Calculated properties

## bare TiN(100), reaction AlMe3 → C3H8Al* + H* (by C-H scission, with the H going to the surface's N; AlMe3 = trimethylaluminium), 1.16 nm² cell
r²SCAN+rVV10 results
remark: the product is barely a minimum
length of the new H-N bond in the product: 1.08 Å